| formula | space group | method | result | lab value |
|---|---|---|---|---|
| monoclinic Ga4FeAs4Se | Cm | r2SCAN+rVV10 | energy relative to competing phases 55 meV/atom; cohesive energy of the solid 3.57 eV per atom | - |
| monoclinic WSnO4 | Cc | HSE06 hybrid DFT | calculated bandgap energy 3.33 eV | WSnO4 (β (cubic), P213): band gap 2.7 eV (direct, approximate) |